Computed values

clean Ru(0001) surface, O atom (bonded to C and Si, and to Ru of the surface) of intact adsorbed SiMe3(OMe), adsorbate coverage of 0.99 per nm² by RPBE ΔSCF on r2SCAN+rVV10 geometries (remark: not checked against measurements) -> core-level O 1s binding-energy shift (relative to O bonded to C and Si in gaseous SiMe3(OMe), after adding the adsorbate-free surface's work function) -0.15 eV
copper (Fm-3m, no. 225), Al_Cu–Cl_Cu defect pair, 108-site supercell, 2.94 Å apart, on lattice sites 2.53 Å apart, sharing no host neighbours by DFT (r2SCAN) (remark: this method missed its lab check on indium's pairs in Cu and Ag) -> binding energy Eb (positive values indicate an attractive interaction) -0.127 eV
gaseous Fe(tfac)2, tfac: trifluoroacetylacetonato by PBE0-D3(BJ) -> d_Fe-O (central atom-ligand bond) 1.951 Å, partial charge on the central Fe from IAO population analysis 1.41 e, net atomic charge of the central iron atom by Bader partitioning 1.53 e
atomic I adsorbed on Si-terminated PtSi(011) (axes b < a < c) by optB88-vdW//rev-vdW-DF2 (remark: the same calculation in rev-vdW-DF2 missed its lab check on binding energies) -> ΔG_ads (harmonic approximation, 200 °C, 10 Pa) -1.73 eV, ΔG_ads (harmonic approximation, 300 °C, 10 Pa) -1.53 eV, ΔG_ads (harmonic approximation, 400 °C, 10 Pa) -1.32 eV
B2 AuZn, r2SCAN-optimized geometry by DFT-PBEsol (remark: the lattice has imaginary phonons at 295 K in one or more functionals) -> average Fermi velocity 14.9 ×10⁵ m/s
Si(001)-(2×1):H surface, band of the Si-H stretch of SiH bonded to three Si (2 modes per cell) at the reacting site after the step H* + H* → H2(g) (with one atom from each of two neighbouring top atoms that aren't dimerised (SiH-H and SiH-H); each site atom also has an outer H), A_cell = 2.4 nm² by r2SCAN+rVV10 (remark: the product may have lower forms) -> average interatomic distance in the bonds that stretch 1.493 Å, Cartesian IFC between the bonded atoms in the bond direction 16.1 eV/Å²
the reaction CH3CH(CH2)NC(CH3)NCH(CH3)CH3* + O* → CH3CH(CH)NC(CH3)NCH(CH3)CH3* + OH* on Co(0001) by harmonic transition-state theory on RPBE//rev-vdW-DF2 -> common logarithm of the rate constant of the forward reaction in s⁻¹ per site, at 200 °C and unit coverages 1.4, common logarithm of the rate constant of the forward reaction in s⁻¹ per site, at 300 °C and unit coverages 3.5, common logarithm of the rate constant of the forward reaction in s⁻¹ per site, at 400 °C and unit coverages 5.0, log10 of the reverse rate constant in s⁻¹ at 300 °C, per site at unit coverages 3.2
otherwise H-passivated 4H-SiC(0001) surface with bilayer-high steps, reaction H2O(g) → OH* + H* (dissociative adsorption; OH goes to the Si atom and H to the C atom) at an atom of a step's edge and a top atom bonded to it (bare C and bare Si), lateral cell area of 2.62 nm² by RPBE//r2SCAN+rVV10 (remark: not checked against measurements) -> reactant adsorption energy (negative if bound) -0.68 eV, reaction energy relative to the separated reactants -3.31 eV
methylated amorphous SiO2 as a model for SiOCH, with 2.8 Si–CH3 nm⁻² and 1.4 OH nm⁻², reaction OH* + benzotriazole → C6H4N3* + H2O, slab cell with a surface area of 1.45 nm² by r2SCAN+rVV10 (remark: this method missed its lab check on barriers; one patch of a glass that a learned potential made; the slab may have a lower form) -> activation barrier relative to the adsorbed state 1.37 eV, TS energy relative to separated reactants 0.43 eV
rutile TiO2 with 2 Ti replaced by Al and 1 oxygen vacancy in a supercell of 8 formula units, lowest-energy config. found, (110) film, ε_biaxial = -1%, SG Cm by DFT (LDA) (remark: not checked against measurements) -> strain energy relative to the unstrained cell 9.9 meV per formula unit, mean of the two in-plane principal stresses (tension taken as positive) -5.5 GPa
monoclinic hafnium(IV) oxide, complex formed by Sn incorporated on the Hf sublattice and an O vacancy defect, 3-fold Hf-coordinated O site, mean distance 2.08 Å, total magnetic moment 0 μB for q = +2 and 1 μB for q = +1, metastable configuration for q = +2 by HISS (remark: one charge is never the lowest (negative U); such values missed their lab check) -> luminescence band width at 0 K for capture of an electron by the defect with charge +2 0.55 eV
H_i defect in amorphous In-Ga-Zn oxide, cation ratio In:Ga:Zn = 2:1:3, realization no. 3 of the 162-atom cell, electron chemical potential at the CBM, atomic reference ½H2 by HISS (remark: a learned potential made the glass; not checked against measurements; includes a lasting rearrangement of the glass) -> minimum formation energy across sites in the -1 charge state (O–H configuration with two electrons trapped nearby) 0.03 eV
protolytic elimination of HF from NbF5 + HCl to form NbClF4 in the gas phase by PBE0-D3(BJ)//ωB97X-D3(BJ) (remark: the same calculation in ωB97M-V missed its lab check on activation energies; the saddle lies below the separated products) -> enthalpic barrier at 298 K from infinitely separated reactants along the singlet reaction path 21.7 kJ/mol
amorphous Si3N4 with 4.3 NH2 and 4.3 NH per nm², reaction Hhfac → C5HO2F6* + H* (Hhfac = hexafluoroacetylacetone (enol)), 1.16 nm² cell by ωB97M-V//r2SCAN+rVV10 (remark: not checked against measurements; its edge-sharing tetrahedra may be unusually reactive; one patch of a glass that a learned potential made; the slab has a lower form) -> reaction energy to the adsorbed products, relative to the separated reactants -1.45 eV
amorphous indium gallium zinc oxide with an atomic ratio of In:Ga:Zn = 1:3:6, O atom (bonded to 1 In and 3 Zn; 2.97 Å from the defect) at interstitial H (charge +1; as a hydroxyl; nearest metals Zn at 2.4 Å, Ga at 2.5 Å, Zn at 2.6 Å, Zn at 2.8 Å and Zn at 2.9 Å) by LAK on r2SCAN geometries (remark: such values missed their lab check; a learned potential made the glass) -> ¹⁷O QCC (C_Q) 2.82 MHz
Mo(110)-(2×1)-O (θ = 1/2, 3-fold hollow sites), surface Mo atom (bonded to 2 O and 10 Mo, and to O of the adsorbate; 1.1 Å below the adsorbate-free surface's top heavy atom) beside intact adsorbed BuOH, adsorbate coverage of 0.89 per nm² by r2SCAN ΔSCF on r2SCAN+rVV10 geometries (remark: its lab check passed, but had no case like this) -> Mo 3d5/2 core-level binding energy (CLBE, Fermi-level reference, aligned to one measured peak) 228.35 eV, EB(Mo 3d5/2) − EB(substrate Mo 3d5/2) 0.46 eV, initial-state component of the Mo 3d5/2 binding energy shift with respect to the substrate line 0.53 eV, final-state contribution to the Mo 3d5/2 core-level shift relative to the substrate peak -0.07 eV
amorphous indium gallium zinc oxide with an atomic ratio of In:Ga:Zn = 1:4:1, Ga atom (with a share of the trapped electrons; neighbours O at 1.90, 1.90 and 1.91 Å; nearest metal Ga at 2.46 Å; 1.57 Å from the defect) at an O vacancy (charge 0; the missing O was bonded to 1 In and 2 Ga; nearest metals Ga at 1.3 Å, Ga at 1.6 Å, In at 2.2 Å, In at 3.4 Å and Ga at 3.4 Å) by DFT (r2SCAN) (remark: not checked against measurements; a learned potential made the glass; with the core hole its sign may differ) -> Ga 1s BE shift (initial state only) vs. mean Ga BE of the defect-free film 0.16 eV, Ga 1s binding energy shift without final-state effects, relative to the same atom in the absence of the defect -0.02 eV
the gas-phase dissociative ionization e⁻ + Ga(AsH3) → Ga + AsH3⁺ + 2 e⁻ by r2SCAN-D4//ωB97X-D3(BJ) (remark: not checked against measurements) -> minimum energy thermochemically required for the reaction at 0 K 9.99 eV
bixbyite diindium trioxide, complex formed by W incorporated on the In sublattice and the O self-interstitial, charge +1, on the In site with 6 O at 2.13 to 2.23 Å, atom: O with 1 W at 1.84 Å, 2 In at 2.20 to 2.32 Å and 2 O at 2.32 to 2.39 Å, part of the defect by PBEsol ΔSCF on r2SCAN geometries (remark: such values missed their lab check) -> O 1s binding energy shift with respect to the pristine bulk 0.29 eV
interstitial N at the Si-terminated CoSi2(111) ∥ Ta-terminated WC-prototype TaN(0001) coincidence interface, most stable solute position, Γ = 1/0.86 atoms/nm², 7:12 interface supercell, twisted by 10.9°, TaN lattice strained -2.2% and -2.2% by DFT (r2SCAN) (remark: an idealized interface, with no sites tried inside the TaN) -> shortest N-Si distance from the solute 1.79 Å, shortest N-Co distance from the solute 2.02 Å, shortest N-Ta distance from the solute 2.02 Å, net atomic charge of the N solute (Bader) -1.84 e, N solute Voronoi volume 9.9 Å3
NiAl(110) with 1.1 Cl per square nanometre adsorbed on its terrace, etch step *AlCl + *Cl → AlCl2(g) (the Al is an adatom, and takes Cl from the terrace), A = 0.92 nm² per surface cell by r2SCAN+rVV10 (remark: not checked against measurements; a higher saddle may lie on the way; the open-shell product is less sure) -> effective barrier including desorption, defined as the largest rise from any state to a later state 3.19 eV
TiN (Fm-3m), under a constant hydrostatic tension of 2 GPa, in shear on (110) along [1-10], other stresses relaxed, stress and strain counted from the hydrostatic state by DFT (r2SCAN) (remark: past the first instability in r2SCAN) -> ρv² of the slowest elastic wave under 14% shear strain 86.6 GPa, ρv² of the slowest elastic wave under 17.5% shear strain 35.0 GPa
gas-phase formation of MoO2(SiH3)F and HF from MoO2F2 and SiH4 by silylation by ωB97X-D3(BJ) -> Δ‡S at 298 K and 1 bar (singlet PES, referenced to separated reactants) -129.7 J/(mol K), ΔZPVE from the separated reactants to the singlet TS -1.4 kJ/mol
Si–H bond-breaking reaction of Si(OH)2F-H with water in the aqueous phase, in neat water with 3 additional explicit waters, associative route by PBE0-D3(BJ)/SMD//B3LYP-D4 (remark: this method missed its lab check) -> G(reactant complex) − G(separated reactants) at 25 °C 4.6 kJ/mol, Gibbs free energy of the first transition state (Si-O bond formation and 2 H transfers) relative to the separated reactants at 25 °C 59.8 kJ/mol, G_rel of the intermediate (adduct, 25 °C, separated reactants as reference) 55.7 kJ/mol, free energy of the second transition state (Si–H bond breaking and hydrogen transfer) with respect to the isolated reactants at 25 °C 75.7 kJ/mol, ΔGPC relative to isolated reactants (T = 25 °C) -66.1 kJ/mol